First-principles data

In experiments on Pt3Fe (Pm-3m), the ordered moment is 3.3 μB (Cu3Au type, for Fe, atomically ordered, neutron diffraction). PBE predicts that L12 Pt$_{3}$Fe (space group Pm-3m, cubic) (remark: not the ground state) has a density of states N(E) averaged over approximately E$_{F}$ ± 0.2 eV of 1.075 states/eV per atom, an average Fermi velocity of 3.221 10⁵ m/s, a spin polarization near E$_{F}$ of -34.28 % and a max. atomic spin moment m$_{s}$ of 3.133 Bohr magnetons.
vdW-DF-C09 predicts that CoSe (space group P6$_{3}$/mmc, hexagonal) has a density of states N(E) averaged over approximately E$_{F}$ ± 0.2 eV of 1.052 states/eV per atom and an average Fermi velocity of 3.011 10⁵ m/s.
optB86b-vdW gives NiAs-type MoN (external pressure of 7.5 GPa) a density of states N(E) averaged over approximately E$_{F}$ ± 0.2 eV of 0.467 states/eV per atom and an average Fermi velocity of 6.955 10⁵ m/s.
r2SCAN predicts that GaAgTe$_{2}$ (space group P-42$_{1}$m, tetragonal) has a density of states N(E) averaged over approximately E$_{F}$ ± 0.2 eV of 0.273 states/eV per atom.
r2SCAN+D4 predicts that Rb$_{5}$Ag$_{3}$ (space group P3m1, trigonal) has a density of states N(E) averaged over approximately E$_{F}$ ± 0.2 eV of 0.490 states/eV per atom.
PBE gives TiSi (space group Cmmm, orthorhombic) ((001) plane strained biaxially by +3%, remaining dimensions unchanged) a density of states N(E) averaged over approximately E$_{F}$ ± 0.2 eV of 0.620 states/eV per atom, a strain-induced change in total energy of 20.52 meV atom⁻¹ and an average in-plane stress (tensile positive) of 7.365 GPa.
LDA gives Ir$_{2}$B$_{3}$ (space group C2/m, monoclinic) (uniaxial [001] strain of +1.5%) a density of states N(E) averaged over approximately E$_{F}$ ± 0.2 eV of 0.312 states/eV per atom.
LDA predicts that an isolated sheet of Ga$_{2}$Se$_{2}$Te has a density of states N(E) averaged over approximately E$_{F}$ ± 0.2 eV of 0.267 states/eV per atom.